Computed values

With DFT (PBE), we obtain for the CdSiNSb (11-20) surface (P3m1, No. 156) (7.8 Å film) an ionization potential of 4.8 eV. With HSE06+D3(BJ), we obtain for H replacing O (H_O) (5-fold site) in Na2RbBO3 (Pmmn, No. 59) (16.7% H) (remark: doubtful) a computed widest gap near the Fermi level of 2.740 eV, a net spin moment of the cell of 0.000 μB and a largest spin moment on one atom of 0.000 μB. With DFT (PBEsol), we obtain for TiHfPb2O6 (P4mm, No. 99) a lattice constant a of 5.628 Å and a lattice constant c of 4.221 Å. With r2SCAN meta-GGA, we obtain for the tetragonal chromium monoboride (110) surface (4.1 Å film) a work function of 5.1 eV. When CrB (Cmcm) is measured, the work function is 3.03 eV (298 K).